Calculated properties

Tungsten replacing indium (W_In) in rhombohedral ZnInGaO₄ (space group R3m) (ordered model, q = +2, 1 unpaired electron(s), no phonon–free-carrier scattering, direction-averaged) was studied in PBEsol (partly with r²SCAN force constants) + T-matrix and Boltzmann transport (remark: the same calculation in r2SCAN missed its lab check on dopants that give free carriers; the defect's scattering is probably a little low; leaves out scattering by the defect's spin or reorientation; the change in the bonds probably reaches beyond the atoms calculated; the real, disordered material conducts heat much less well; sensitive to a small gap between the defect's levels), where its lattice thermal conductivity at 300 K (1e17 defects/cm³) equals 22.7 W/(m K), its lattice thermal conductivity at 300 K (1e18 defects/cm³) equals 22.6 W/(m K), its lattice thermal conductivity at 300 K (1e19 defects/cm³) equals 21.5 W/(m K), its lattice thermal conductivity at 300 K (1e20 defects/cm³) equals 16.7 W/(m K) and its lattice thermal conductivity at 300 K (1e21 defects/cm³) equals 8.92 W/(m K). Palladium replacing zinc (Pd_Zn) in sphalerite (ZnS) was studied in HSE06, where its highest stable charge equals 1 e.